First-principles data

[r2SCAN+rVV10] freestanding HfO2 membrane with (110) faces and 6 cation layers, derived from the tetragonal P42/nmc polymorph, indexed on a 3.6 × 3.6 × 5.2 Å cell, at +1.5% biaxial strain, bare, held to its symmetry (remark: not checked against measurements; keeps its phase only while its symmetry is held): cation layer 1 effective coordination number (layers numbered from the surface, mean of top and bottom) = 5.0, cation layer 2 effective coordination number (layers numbered from the surface, mean of top and bottom) = 6.1, cation layer 3 effective coordination number (layers numbered from the surface, mean of top and bottom) = 6.2